Sr2(CN2)F2 (space group Cmce, #64); r2SCAN+rVV10; incompressibility 76 GPa
KSc4B6O2 (space group P-3m1, #164); r²SCAN; incompressibility 157 GPa
Hf2Ti3N4 (space group P-3m1, #164); r²SCAN; incompressibility 242 GPa
Zn19Zr19NbN40 (space group Cm, #8); r²SCAN; incompressibility 183 GPa